First-principles data

Formula & Symmetry & System & Functional & Remark & Result & measured \\
\hline
tetragonal chalcocite (cuprous sulfide) & - & temperature: 150 & Boltzmann equation in r2SCAN & - & directionally averaged lattice thermal conductivity κL at 150 K from the r2SCAN phonon BTE 2.14 W/mK; lowest principal lattice thermal conductivity at 150 K from the phonon Boltzmann equation with r2SCAN force constants 1.68 W/mK; max-to-min anisotropy ratio of the phonon thermal conductivity at 150 K from r²SCAN BTE calculations 1.41; average phonon linewidth-to-frequency ratio at 150 K from the Boltzmann transport equation with r2SCAN 2.58 %; off-diagonal share of the lattice thermal conductivity at 150 K from r2SCAN Boltzmann transport 6.70 % & - \\
ZnSiAsP & Cc & - & r2SCAN+rVV10 & - & ρ 4.15 g cm⁻³; signed distance to the hull of all other phases (positive above) 3 meV/atom; cohesive energy per atom 3.60 eV/atom & - \\
HfMnI₆ & P-31c & - & r2SCAN+rVV10 & - & bulk elastic modulus 15 GPa & - \\
Ti₆Mg₃Li₂O₁₆ & P2₁ & - & r²SCAN & - & net magnetization 0.00 Bohr magnetons per atom & - \\
A15 Nb₃Si & - & - & r²SCAN & - & modulus of rigidity 79 GPa; Young's modulus E 208 GPa & - \\
Bi₂OSe₂ & P4/nmm & - & r2SCAN+rVV10 & - & bulk elastic modulus 65 GPa & - \\
SnHf₃ & P6₃/mmc & - & r2SCAN, with independent particles & - & film k at 365 nm 2.48; n_film(365 nm) 2.56 & - \\
DyO₂H₂Br & P2₁/m & - & r2SCANh & 4f levels left out & calculated electronic band gap 5.15 eV & - \\
ZrSmF₇ & P2₁ & - & r²SCAN & - & highest zone-centre vibrational wavenumber excluding the longitudinal-optical (LO) shift 633 cm⁻¹; dominant Raman peak position (120–400 cm⁻¹ window) 268 cm⁻¹; differential Raman cross-section per unit volume of the most intense peak between 120 and 400 cm⁻¹ 5.8 10⁻⁹ per cm and steradian; fraction of the full spectrum's integrated Raman intensity due to the strongest line from 120 to 400 cm⁻¹ 11 %; total Raman efficiency S_tot in the 120–400 cm⁻¹ window without LO lines 26.8 10⁻⁹ per cm and steradian & - \\
BaAg2SiS4 & I222 & - & r2SCAN, of the electrons alone, at long wavelengths & - & optical anisotropy Δn 0.179; refractive index 2.396 & - \\
Zr₃GeO(010) slab & Cmcm & - & r²SCAN & - & vacuum work function 3.51 eV & - \\
Fe13Si2 & P-1 & (012) surface & r²SCAN & - & surface energy per unit area 2.45 J/m² & - \\
Au₄Pd₂Sr(301) slab & I4/mmm & - & r²SCAN & - & surface energy per unit area 1.04 J/m² & - \\
Zn₂TeSe & R3m & - & HSE & - & calculated electronic band gap 1.55 eV & ZnSe0.5Te0.5 (alloy, F-43m): band gap = 2.3 eV \\
Mn₁₂Ge₅(11-20) slab & R32 & - & r²SCAN & - & surface energy per unit area 1.35 J/m² & - \\
ilmenite-type zinc tin trioxide & R-3 & - & rev-vdW-DF2 & - & ρ 6.63 g cm⁻³; signed distance to the hull of all other phases (positive above) 47 meV/atom & - \\